DFT results

crystal & space group & system & theory & remark & result \\
\hline
wilkmanite (Ni3Se4) & C2/m, no. 12 & - & GGA-PBEsol & - & density of states within about 0.2 eV of the Fermi energy 0.585 states/eV per atom \\
NiCu4Al5 & Cm, no. 8 & (010)-oriented surface, 4.1 Å thick film & GGA-PBEsol & doubtful & density of states within about 0.2 eV of the Fermi energy 0.439 states/eV per atom \\
IrTe2 & C2/m, no. 12 & +0.75% biaxial strain in the (11-20) plane & DFT-LDA & - & density of states within about 0.4 eV of the Fermi energy 0.538 states/eV per atom \\
InGaSe2 & Cm, no. 8 & atomically thin sheet, layer number N = 1 & HSE06@PBE & doubtful & conduction band minimum below the vacuum level 3.94 eV \\
YPtSb & F-43m, no. 216 & (110)-oriented surface, 9.2 Å thick film & GGA-PBEsol & - & electron work function 3.61 eV \\
SnGeO4 & Pmn21, no. 31 & - & GGA-PBE & - & density 6.345 g cm⁻³; mean nearest-neighbor separation 1.962 Å; length of lattice vector a 3.090 Å; unit-cell edge length b 9.337 Å; c 4.633 Å; mean interatomic distance between germanium and its 6 nearest neighbouring atoms 1.948 Å \\
NbSi2 & - & (0001) thin film, about 13 Å thick, with tantalum in place of the outermost niobium & GGA-PBE & - & density of states within about 0.2 eV of the Fermi energy 0.683 states/eV per atom \\
CuSb2AlTe5 & P3m1, no. 156 & neutral Te-site vacancy (site 1 of 5), 36-atom host supercell & PBE+D3(BJ) & - & mean radial displacement of the defect's first coordination shell (positive outward) 0.128 Å; greatest distance moved by any host atom 0.186 Å \\
LuF3 & P-3m1, no. 164 & (10-10)-oriented surface, 16.5 Å thick film & PW91 & doubtful: it includes the strain energy of another functional's geometry & surface energy 0.12 J/m2 \\
AlSb & I-4m2, no. 119 & neutral Al-site vacancy, +1.6% biaxial strain in the (001) plane, 54-atom supercell & GGA-PBEsol & - & mean radial displacement of the defect's first coordination shell (positive outward) -0.231 Å; greatest distance moved by any host atom 0.240 Å \\
B4NP3 & Pmm2, no. 25 & neutral P-site vacancy (site 2 of 2), 32-atom supercell, referenced to the pure elements & GGA-PBE & - & formation energy E_f 4.81 eV \\
NaLaTe2 & R-3m & (10-10) surface, 4.0 Å film & HSE06@PBE & - & conduction band minimum below the vacuum level 3.09 eV \\